Calculations on a P-3m1 AgScSe2 (10-12)/Pnma BaI2 (101) junction with r²SCAN+rVV10 with HSE06 band edges yield a hole barrier from the film into the substrate of 1.17 eV and an electron barrier from the substrate into the film of -1.38 eV.

Calculations on C2/m Ni3Sn4 (001) on top of R-3m Bi2Te3 (0001) with r²SCAN+rVV10 yield a smallest cross-interface atomic separation of 2.51 Å and an interfacial dipole shift of -0.0182 eV.

Calculations on I4/mmm K2MgH4 (001) on top of P6_3/mmc WSe2 (0001) with r²SCAN+rVV10 yield an interfacial work of separation of 0.277 J/m², a smallest cross-interface atomic separation of 3.45 Å and an interfacial dipole shift of -0.541 eV.

With r²SCAN+rVV10, we obtain for Pm-3n Nb3Pt (100) on top of Cmc2_1 K2S3 (010) (remark: this method failed a lab check: work of separation) an interfacial work of separation of 3.01 J/m².

Calculations on Rh (001)/Ca-terminated CaZrO3 (010) with r²SCAN+rVV10 (remark: this method failed a lab check: a work of adhesion's change between two substrates) yield an interfacial work of separation of 1.38 J/m², a work of adhesion (capped at twice the metal surface energy) of 1.38 J/m² and a contact angle θ of 124 °.

With r²SCAN+rVV10 with HSE06 band edges, we obtain for a Cmcm ZrSi (010)/I4_1/amd NbBO4 (110) Schottky contact (remark: this method failed a lab check: a barrier's change between two metals on one substrate) an electron Schottky barrier of 0.499 eV and a hole Schottky barrier of 3.80 eV.

Calculations on an I-42d AgAlTe2 (110)/R-3m Ca2PI (10-14) junction, lattice match 3 with r²SCAN+rVV10 with HSE06 band edges yield a hole barrier from the film into the substrate of 0.567 eV and an electron barrier from the substrate into the film of 0.205 eV.

Experiment gives MnAl3 (phase not stated) a formation enthalpy of -15.3 kcal/mol (298 K). Calculations on MnAl3 in I4/mmm with r²SCAN yield a formation energy of -0.2 eV per atom.

Calculations on bilayer TiNbTe4 with r²SCAN+rVV10 (remark: this method failed a lab check: work of separation) yield a work of adhesion of 0.367 J/m².

Calculations on P4_2/mnm GeO2 (100) on top of Pnma SnS (100) with r²SCAN+rVV10 yield an interfacial work of separation of 0.374 J/m², a smallest cross-interface atomic separation of 2.87 Å and an interfacial dipole shift of 1.25 eV.

With r²SCAN+rVV10 with HSE06 band edges, we obtain for a Fm-3m Pt (111)/R-3m Tl2O (0001) Schottky contact (remark: this method failed a lab check: a barrier's change between two metals on one substrate) an electron Schottky barrier of -0.168 eV and a hole Schottky barrier of 1.13 eV.

With r²SCAN+rVV10, we obtain for P63/mcm Sc5Ge3(10-11) on Pnma SnS(100) (remark: this method failed a lab check: work of separation) an interfacial work of separation of 1.52 J/m².

With r²SCAN+rVV10, we obtain for F-43m InSb (111)A on top of Fm-3m Li2O (111) an interfacial work of separation of 0.449 J/m², a smallest cross-interface atomic separation of 2.33 Å and an interfacial dipole shift of 1.69 eV.

Measurements on GaAsO4 (P3121) find a density of 4.2 g/cm³ (hexagonal). With r²SCAN, we obtain for α-quartz-type GaAsO4 in P3_121, trigonal a ρ_calc of 4.20 g cm⁻³, a formation energy with respect to competing phases of -60 meV atom⁻¹ and a cohesive energy Ec of 4.50 eV per atom.

With r²SCAN+rVV10, we obtain for Fm-3m ZrN (100) on top of R-3m KLaTe2 (10-14) (remark: this method failed a lab check: work of separation) an interfacial work of separation of 0.862 J/m².

Calculations on a Fm-3m SrTe (100)/Fd-3m Si (111) junction with r²SCAN+rVV10 with HSE06 band edges yield a hole barrier from the film into the substrate of -1.25 eV and an electron barrier from the substrate into the film of -0.168 eV.